Computed values

According to M06-SX, Cd3S2Se4Zn3 in P3m1 (+1.6% axial strain in the [1-100] direction) has a calculated energy band gap of 1.84 eV. At the HSE06 level, GePt in Imm2 shows a calculated energy band gap of 0.00 eV. As measured, GePt (phase not stated) has a band gap of 0 eV (a metal, no gap). At the r²SCAN+rVV10 level, GeHfO8Pb2 in Pmmm shows a formation energy from the elements of -1.85 eV atom⁻¹. At the HSE06 level, CoMn in Pm-3m shows an average DOS within approximately ±0.4 eV of the Fermi level of 0.719 states/eV per atom, a spin polarisation of the electronic states near the Fermi level of -66.76 % and a largest local magnetic moment (spin contribution) of 3.982 μB.